Crystal	Symmetry	System	Functional	Remark	Result
Ga$_2$Al$_3$P$_5$(11-20)	R3m	3.9-Å-thick slab	hybrid DFT (HSE06)	-	ionization potential 6.37 eV
AgIn2AsSe2	I-4m2	(100) surface, 4.3 Å film	DFT (PBEsol)	-	surface energy 0.37 J/m²
wolframite-type ferrous molybdate(001) surface	-	t_film = 7.3 Å	DFT (r2SCAN)	-	largest spin moment on one atom 3.739 μB
Mg$_4$Rh$_2$IrAu	C2/m	-	DFT (PBEsol)	-	calculated band gap 0.00 eV
CsLi$_2$BiBr$_6$(11-20)	R-3	6.9-Å-thick slab	hybrid DFT (HSE06)	-	calculated smallest direct gap 4.020 eV
Au$_7$Zn	Fm-3m	$\mathrm{Li_{Zn}}$, 1-in-4 replacement	SCAN+rVV10	doubtful: it includes the strain energy of another functional's geometry	substitution energy -1.02 eV
1T-SiTe$_2$	-	$\mathrm{Re_{Si}}$, 11.1% Re doping	optB88-vdW	doubtful: it relaxed to a cell whose proportions differ from the given one's by over 8%	density of states within about 0.4 eV of the Fermi level 0.568 states/eV per atom
MgY2Te4	C2/m	(010) surface, 8.5 Å film	DFT (r2SCAN)	-	electron affinity 3.73 eV
HfCu2	P6/mmm	(10-11) surface, 20.1 Å film	DFT (r2SCAN)	-	calculated band gap 0.00 eV
ZrTiCo$_2$Ni$_{12}$	I4/mmm	-	DFT (PBEsol)	-	volume 11.2 Å³ per atom
GaAl6P2As5	Imm2	-	DFT (r2SCAN)	-	lattice constant a 3.973 Å; lattice constant b 3.974 Å; lattice constant c 39.30 Å
AuGaSe$_2$(101)	P4$_2$/m	13.2-Å-thick slab	DFT (PBEsol)	-	calculated band gap 1.85 eV
Sc3BiSe4S2	P21/m	-	r2SCANh	doubtful: it includes the strain energy of another functional's geometry	energy of mixing from Sc3BiS6 and Sc3BiSe6 in the P21/m structure 9.267 meV/atom
AgP$_3$O$_8$(110)	C2/m	12.3-Å-thick slab	DFT (PBEsol)	-	calculated band gap 2.31 eV
Pt$_5$Zn$_6$	Immm	neutral $\mathrm{Pt_{Zn}}$ (12-fold site), supercell of 33 atoms, under zinc-rich conditions	MACE-MPA-0 (machine-learned potential)	-	defect formation energy 2.01 eV
RhPt$_4$Al$_5$	P4/m	-	DFT (PBEsol)	-	lowest optical phonon at the zone centre (negative if imaginary) 39.15 cm⁻¹
MgInBr$_3$(010)	Pnma	7.8-Å-thick slab	r2SCAN+rVV10	-	ionization potential 6.51 eV
LiAlTe2	I-42d	(110) surface, 20.2 Å film	DFT (PBEsol)	-	electron affinity 3.61 eV
V$_2$Pt$_3$	I4/mmm	-	DFT (r2SCAN)	-	volume 14.3 Å³ per atom
CdHg$_2$Te$_3$(010)	Cc	20.7-Å-thick slab	PBEsol+D3	doubtful: it includes the strain energy of another functional's geometry	surface energy 0.38 J/m²
BaPdSnSi2	I4mm	neutral Pd-on-Si antisite, 25-atom cell, from the pure elements	hybrid DFT (HSE06)	doubtful: it includes the strain energy of another functional's geometry	defect formation energy -0.37 eV
Co2ZrSi2	I4/mmm	Hf substituting for Co, 1 in 10	DFT (r2SCAN)	-	substitution energy 2.14 eV
MgSeO$_4$	Pnma	$\mathrm{Br_{O}}$ (site 3 of 3), 1-in-32 replacement	DD-RSH-CAM	-	net spin moment of the cell 1 μB; largest spin moment on one atom 0.366 μB
Cu4PtAg4	I4/mmm	-	DFT (PBEsol)	-	energy of formation 0.04 eV per atom